1. SiO2 (amorphous) with 2.1 × 10¹⁴ OSiMe3/cm² and 2.1 × 10¹⁴ OH/cm², etch step (*O)3Si(OSi(CH3)3) + HF(g) + NH3(g) → (*O)2SiF(OSi(CH3)3) + *OH + NH3(g) (HF breaking the Si-O back bond, with NH3 as the proton's relay), Si site, reactant r(Si-O) = 1.59, 1.61, 1.65, 1.65 Å, rupture of the 1.61 Å bond, A_cell = 1.45 nm²: r2SCAN+rVV10 (remark: one patch of a glass that a learned potential made; one site of one small amorphous model) zero-point correction to the activation barrier (from the adsorbed state) 0.00 eV, zero-point correction to the transition-state energy (relative to the separated reactants) 0.16 eV, zero-point correction to the co-adsorption energy of both molecules before reaction 0.15 eV, zero-point correction to the reaction energy (from the separated reactants to the separated products) 0.09 eV
2. H-terminated Ge(111) (one H per surface Ge atom), etch step (*Ge)SiCl3 → *GeCl + SiCl2(g) (SiCl2 leaving), periodic slab with a lateral area of 1.25 nm²: r2SCAN+rVV10 (remark: the saddle covers only part of the step) zero-point correction to the activation barrier -0.04 eV
3. Si0.5Ge0.5(100)-(2×1) slab whose dimer atoms each carry one H, reaction Si-H* + SiCl4 → Si-SiCl3* + HCl (ligand exchange on a hydrogen-ended surface), 1.22 nm² slab cell: r2SCAN+rVV10 (remark: one random arrangement of the alloy) zero-point correction to the activation barrier (from the adsorbed state) -0.07 eV, zero-point correction to the transition-state energy (relative to the separated reactants) -0.06 eV, zero-point correction to the adsorption energy before reaction 0.01 eV, zero-point correction to the reaction energy (from the separated reactants to the separated products) -0.05 eV